Simulation summary

compound; case; theory; remark; E_ads of the molecule (negative = bound) [eV]
amorphous SiO2 with 4.1 OH per nm²; AsH3 adsorbed, 1.45 nm² cell; HSE06-D3(BJ)//r2SCAN+rVV10; "not checked against measurements; one patch of a glass that a learned potential made; the slab has a lower form"; -0.53